Computed values

| Formula | System | Method | Remark | Lowest-energy charge state over the entire Si0.5Ge0.5 bandgap [e] |
|---|---|---|---|---|
| a Si dangling bond (backed by one Ge, one O and one Si) with P in place of the Si near the interface of HfO2/SiO2 on Si0.5Ge0.5(001) strained to Si | 0.4 Å into the Si0.5Ge0.5 from interface 4, the lower (001) face of Si0.5Ge0.5 against SiO2 | DFT-r2SCAN | one site in one model; shallow levels aren't counted | 0.00 |